DFT results

crystal & case & theory & remark & result \\
\hline
near-interface O vacancy in the nitrided SiO₂/4H-SiC system on the polar (0001) and (000-1) faces & 5.6 Å into the amorphous SiO2 from interface 1, the Si face, (0001), of 4H-SiC against nitrided SiO2, total charge 0, reaction: Si-Si + HF → Si-F + H-Si & r2SCAN & one path at one site in one model; may include a change elsewhere in the stack; more than one step, with one saddle converged; only H's modes are counted; not checked against measurements & ΔZPE of the forward barrier for H -0.152 eV; ΔZPE of the forward barrier for D -0.107 eV; ZPE correction to the reverse activation energy (H) -0.104 eV; ZPE(transition state) − ZPE(final state) for deuterium -0.073 eV; ZPE correction to the reaction energy (H) -0.048 eV; ZPE correction to the reaction energy (D) -0.034 eV \\
cleavage of the Al–P bond by aqueous OH⁻ in the Al(OH)₂(H₂O)-PH₂ cluster model of AlP & extra explicit H2O: 3, etchant: 1 mol/L, reaction type: hydrolysis & ωB97M-V/SMD//B3LYP-D4 & this method missed its lab check; in ωB97M-V/SMD it lies below a neighboring minimum, so is no barrier from that side; includes the metal's uptake of water; the metal may hold too few waters & ΔG‡(TS2, H transfer) measured from the separated reactants at 25 °C -61.4 kJ mol⁻¹ \\
amorphous In-Zn-O with In:Zn = 5:1 & In atom (bonded to 5 O; 3.60 Å from the defect) at interstitial H (charge -1; as a hydroxyl; nearest metals Zn at 2.3 Å, Zn at 2.6 Å, In at 2.7 Å, In at 2.7 Å and In at 3.0 Å) & HSE06 on r2SCAN geometries & such values missed their lab check, which had only other elements; a learned potential made the glass; it may ionize in a larger cell; metals trap two of the electrons, and in HSE06 such forms are almost never as stable as charge +1; includes a lasting rearrangement of the glass & ¹¹⁵In NMR quadrupolar coupling parameter C_Q 153 MHz \\
shorted metal-ferroelectric-metal structure of Pca2_1 Hf₀.₅Zr₀.₅O₂(001) with N-terminated TiN(111) as top and bottom electrodes & 8 cation planes thick, ordered alloy, rock-salt TiN strained to fit the film, abrupt single-domain model, polarization counted from cubic fluorite, with 1 O removed for each outermost cation at its top interface, polarized toward the top interface & RPBE on r2SCAN+rVV10 geometries & not checked against measurements; an electrode reconstructed; an electrode reconstructed in the reference capacitor; includes any change in the interface's reconstruction & uncorrected energy cost of removing oxygen from the stoichiometric interface, with O₂ at 0 K as reference 2.05 eV per O removed \\
amorphous mixed oxide of indium, gallium and zinc in the atomic proportions 4:1:1 & Zn atom (bonded to 4 O; 3.07 Å from the defect) at an O vacancy with one H 2.6 Å away (charge -1; as H on metal; the missing O was bonded to 3 In and 1 Zn; the metals nearest to the vacant site are Ga at 1.7 Å, In at 1.7 Å, In at 2.5 Å, In at 2.9 Å and Zn at 3.2 Å) & r2SCAN & not checked against measurements; a learned potential made the glass; metals trap two of the electrons, and in HSE06 such forms are almost never as stable as charge +1; without the cell's charged background, about 0.2 eV higher per unit of positive charge; with the core hole its sign may differ & Zn 1s XPS binding energy shift (initial-state approximation) referenced to the mean of all Zn sites in the defect-free film -0.10 eV; Zn 1s binding energy shift without final-state effects, relative to the same atom in the absence of the defect -0.04 eV \\
a Si dangling bond (backed by two Si and one Ge) near the interface of SiO2 on Si0.5Ge0.5(001) strained to Si & 0.8 Å into the Si0.5Ge0.5 from interface 2, total charge 0, reaction: Si• + NH3 → Si-NH2 + H & LC-ωPBE & one path at one site in one model; the bonds that change differ from those named; the released atom ends up bonded, not free; not checked against measurements & initial-state energy relative to the isolated neutral dangling bond and gas-phase NH₃ 0.14 eV; ΔE_TS vs. DB⁰ + NH₃(g) 1.72 eV; final-state energy, E_FS, with the bare neutral dangling bond and NH₃ in the gas phase as the energy zero 0.60 eV \\
aluminum nitride AlN & substitutional hafnium impurity at the aluminum site paired with a substitutional gallium impurity at the aluminum site (Hf_Al–Ga_Al), lowest-energy configuration for each charge state & HSE06 & its two charges lie on unlike sites or axes; a charge isn't stable at this strain; not checked against measurements & defect level E(0/-1) − E_v, (001) biaxial strain of +2% 4.681 eV \\
a Ge dangling bond (backed by three Ge) near the interface of GeO2 on Ge(001) & 1.5 Å into the Ge from interface 2, total charge 0, reaction: Ge-H + HF → Ge-F + H2 & r2SCAN+rVV10 & one path at one site in one model; not checked against measurements & saddle-point energy measured from the neutral passivated site and a gas-phase HF molecule at infinite separation 1.39 eV; ΔE of the final state (reference: passivated site alone at q = 0 and free HF) -0.23 eV; ΔE_rxn (separated reactants → separated products) -0.34 eV \\